Task: estimate the r2SCAN+rVV10 result for a zero-bias MIM junction of FE ZrO2(111) (Pca2_1) with Ti(0001) on both sides (6 cation planes thick, hcp Ti strained to fit the film, single domain, polarization counted from cubic fluorite, at the interface that the polarization points away from) (remark: not checked against measurements; the electrode is strained by up to 7.4%; an electrode reconstructed; an interface reacted).
Answer: interplanar distance from the film's interfacial cation layer to the nearest electrode plane 2.83 angstrom, buckling Δz of the first electrode plane 1.62 angstrom, net Bader charge on the half of the electrode adjacent to the interface 4.49 e/nm², mean O Bader charge (outermost O sites of the film) -1.39 e and maximum height of the film's O atoms above its outermost cation plane 1.36 angstrom

Task: estimate the r2SCAN+rVV10 result for FE KNbO3 (tetragonal, P4mm, (001) orientation) contacted on both sides by TiC(001) electrodes shorted together (17 cation planes thick, ending in NbO2, rock-salt TiC strained to fit the film, abrupt single-domain model, at the interface that the polarization points toward) (remark: not checked against measurements; the electrode is strained by up to 8.1%).
Answer: interplanar distance from the film's interfacial cation layer to the nearest electrode plane 2.25 angstrom, buckling Δz of the first electrode plane 0.20 angstrom, net Bader charge on the half of the electrode adjacent to the interface 0.24 e/nm², mean O Bader charge (outermost O sites of the film) -1.25 e and maximum height of the film's O atoms above its outermost cation plane 0.04 angstrom

Task: estimate the r2SCAN+rVV10 result for a shorted capacitor of wurtzite GaN (0001) between Ti-ended TiN(111) electrodes (8 cation planes thick, rock-salt TiN strained to fit the film, abrupt single-domain model, at the interface that the polarization points toward) (remark: not checked against measurements; the electrode is strained by up to 6.6%; the film reconstructed here).
Answer: interplanar distance from the film's interfacial cation layer to the nearest electrode plane 2.40 angstrom, buckling Δz of the first electrode plane 0.00 angstrom, net Bader charge on the half of the electrode adjacent to the interface 8.73 e/nm², mean N Bader charge (outermost N sites of the film) -1.74 e and maximum height of the film's N atoms above its outermost cation plane 1.00 angstrom

Q: What does r2SCAN+rVV10 give for a zero-bias MIM junction of FE Hf0.5Zr0.5O2(001) (Pca2_1) with W(110) on both sides (8 cation planes thick, ordered alloy, bcc W strained to fit the film, abrupt single-domain model, polarization counted from cubic fluorite, with 1 O added for each outermost cation at its top interface, polarized away from the top interface, at the interface that the polarization points toward) (remark: not checked against measurements)?
A: The interplanar distance from the film's interfacial cation layer to the nearest electrode plane is 2.57 angstrom, the buckling Δz of the first electrode plane is 0.34 angstrom, the net Bader charge on the half of the electrode adjacent to the interface is 0.01 e/nm², the mean O Bader charge (outermost O sites of the film) is -1.26 e and the maximum height of the film's O atoms above its outermost cation plane is 0.92 angstrom.